[HSE06] As₂Se₃ (#12), Si dopant on a Se site (SiSe), on the 4i site with 3 As neighbours at a mean 2.64 Å: nearest-neighbor Si-Se distance (charge state 0) = 2.35 Å, displacement of Si from the lattice site in charge state 0 = 0.91 Å, nearest-neighbor Si-As distance (charge state -2) = 2.40 Å, displacement of Si from the lattice site in charge state -2 = 0.18 Å